Simulation summary

fluorinated bixbyite In2O3(111) surface (10.1 F/nm²), surface In atom (bonded to 3 F and 3 O; 1.8 Å below the surface's top heavy atom) / r2SCAN on r2SCAN+rVV10 geometries (remark: one of several forms of this termination) / ground-state q_Bader(In): 2.05 e / final-state Bader charge of In, including the core-hole charge: 2.53 e